DFT results

Q: What does DD-RSH-CAM give for interstitial magnesium in CsMgH₃ (R3̄m) (remark: further charges may be stable)?
A: The (+1/+2) CTL above the VBM is 3.43 eV, the (+1/+2) CTL below the CBM is 1.58 eV, the (0/+1) CTL above the VBM is 3.54 eV and the donor ionization energy (0/+1) is 1.47 eV.

Q: What does DD-RSH-CAM give for Te vacancy in BaAl2Te4 (P4/nbm) (remark: further charges may be stable)?
A: The (0/+2) CTL above the VBM is 1.11 eV and the (0/+2) CTL below the CBM is 1.49 eV.

Q: What does r²SCAN+rVV10 give for a random mixed crystal of AgIn₀.₉Al₀.₁Te₂ (I4̄2d)?
A: The formation energy per atom is -0.3 eV/atom.

Q: What does r2SCAN meta-GGA give for a small electron polaron in CaSe₂O₅ (Pbca)?
A: The trapping energy is 1.71 eV, the level position below the CBM is 3.54 eV, the lattice distortion energy is 1.83 eV and the hopping energy barrier E_hop is 0.89 eV.

Q: What does r²SCAN+rVV10 give for the (100) surface of Y6Ge2Te3S (C2/m) (ending in Y over GeTe)?
A: The surface relaxation Δz of the outer Y atoms (relative to the slab center, outward positive) is -0.19 Å.

Task: estimate the r²SCAN+rVV10 with HSE06 band edges result for a vacancy on the aluminum sublattice in AgCdAlTe₃ (Cm) (Δμ at the growth limit of lowest defect ΔH_f) (remark: further charges may be stable).
Answer: formation energy ΔE_f with the Fermi level at the center of the bandgap 0.94 eV

Task: estimate the r2SCAN meta-GGA result for F on O's site next to interstitial H in Si2N2O (Cmc21) (remark: the host may rearrange around F_O–H_i(0)).
Answer: (0/+2) CTL above the VBM 1.23 eV and (-2/0) CTL above the VBM 4.50 eV

Task: estimate the HSE06 hybrid DFT result for the (113) surface of BiMnVO5 (P-1) (ending in Bi0.5O (out of BiMnVO5) over half a plane of BiMnVO5, Bi0.5MnVO4 (out of BiMnVO5) and BiMnVO5, from the bulk band edges).
Answer: ionization energy 6.2 eV

Task: estimate the r²SCAN+U result for a melilite-type Sr₂MnGe₂O₇(110) slab (terminated by GeO over 2 O, from the bulk band edges).
Answer: electron affinity 2.5 eV

Q: What does r2SCAN meta-GGA give for a Fe₂Co₁₃(1̄13) slab (P1̄) (terminated by Fe₂Co₁₃ over Fe₂Co₁₃)?
A: The magnetic moment within the atomic spheres of the uppermost Co atoms is 1.98 μB and the magnetic moment within the atomic spheres of the uppermost Fe atoms is 3.08 μB.

Q: What does r²SCAN with HSE06 band edges give for a vacancy on the yttrium sublattice in NaYRuH₆ (F4̄3m) (remark: further charges may be stable)?
A: The acceptor ionization energy (-1/0) is 1.61 eV, the (-1/0) CTL below the CBM is 2.33 eV, the (-3/-1) CTL above the VBM is 2.59 eV and the (-3/-1) CTL below the CBM is 1.35 eV.

Task: estimate the r²SCAN+rVV10 with HSE06 band edges result for W3Se4S2 (P-6m2) (remark: only lower bounds; The perfect crystal gains by a distortion that a defect or a carrier set off in another calculation, so it is probably unstable at 0 K, and these numbers are for the undistorted form).
Answer: p-type limit of E_F − E_V -2.43 eV and n-type pinning energy below the conduction band minimum -1.12 eV

Task: estimate the r2SCAN meta-GGA result for Cr and Ir on each other's sites in Cr3Ir (Pm-3n) (charge: 0).
Answer: formation energy of a close antisite pair 0.94 eV

Q: What does r²SCAN+rVV10 give for a random mixed crystal of Bi₁.₅As₀.₅S₃ (Pnma)?
A: The formation energy per atom is -0.4 eV/atom.

Task: estimate the r²SCAN with HSE06 band edges result for interstitial oxygen in orthorhombic BiTaO₄ (Δμ at the growth limit of lowest defect ΔH_f).
Answer: formation energy (charge +2, Fermi level at VBM) 0.33 eV, formation energy (charge +1, Fermi level at VBM) 1.25 eV, formation energy (charge 0, Fermi level at VBM) 2.45 eV, formation energy (charge -1, Fermi level at VBM) 4.96 eV and formation energy (charge -2, Fermi level at VBM) 6.80 eV

Task: estimate the r²SCAN+rVV10 result for Bi₂Se₂S (Pnma).
Answer: exfoliation energy of the unrelaxed monolayer 41.1 meV/Å², center-to-center distance between adjacent layers in the bulk 5.83 Å and shortest distance between atoms in adjacent layers 3.42 Å